Calculated properties

Crystal; Space group; Method; Remark; Energy relative to the composition-weighted average of In₂SbBi and Al₂SbBi in their P4mm forms [meV/atom]
orthorhombic AlBiInSb; Pmm2; MACE-MPA-0 (machine-learned potential); doubtful: it includes the strain energy of another functional's geometry; 63.87